Calculated properties

formula & symmetry & method & electronic permittivity by r2SCAN \\
\hline
monoclinic KCuU2V2O12 & No. 7 & r2SCAN & 4.41 \\